Simulation summary

[SCAN] Fe3Si (Fm-3m): net magnetization = 1.56 μ_B/atom [measured: saturation moment per atom = 1.27 μB (D0_3, 6.5 K, bulk, prepared at 800 C)]
[PBEsol] NaAlGe (P4/nmm, no. 129): computed energy gap = 0.00 eV
[PBE] Pb2AlTaO6 (P4/mmm) (remark: doubtful: it includes the strain energy of another functional's geometry): formation energy per atom = -2.16 eV per atom
[AM05] B2 VMn, +5.4% shear, axes [001] and [110]: average v_F = 4.918 10⁵ m/s
[PBE+U] Y3Mn2Bi3O14 (R-3m): formation energy per atom = -2.38 eV per atom
[PBE] Mn3Cu3AsP2 (P-62m, no. 189) (remark: not the ground state): computed energy gap = 0.00 eV
[r2SCAN] K2Na3I5 (I4/mmm, no. 139): lowest q = 0 optical phonon frequency ν_opt (minus sign if imaginary) = 22.54 cm⁻¹, relative permittivity ε_r (electronic contribution, averaged over directions) = 2.954, mean long-wavelength refractive index = 1.719, double refraction (n_e − n_o) = -0.004
[PET-OMat-S (machine-learned potential)] La3FeAl2O9 (P4/mmm, no. 123), P = 12 GPa: cell volume per atom = 10.6 Å3/atom
[HSEsol] InBP2 (P-4m2, no. 115): computed energy gap = 0.46 eV
[HSE06@PBE] SnBi2Sb2Te7 (P-3m1, no. 164) (remark: doubtful: the step to a band edge, which was taken from another method's bands, may not hold here): computed direct band gap = 0.288 eV
[SevenNet-0 (machine-learned potential)] SnGeSi10 (Cm, no. 8), ε_biax = +1.2% in the (001) plane: energy relative to the unstrained structure = 2.825 meV/atom, mean in-plane normal stress in the tension-positive convention = 1.696 GPa
[PBE] delta-WN (P-6m2), +2.4% biaxial strain in the (0001) plane, other dimensions held: mean nearest-neighbour (NN) spacing = 2.235 Å, distance from tungsten to the closest atom in its first coordination shell = 2.235 Å, longest W–neighbour distance in the first coordination sphere = 2.235 Å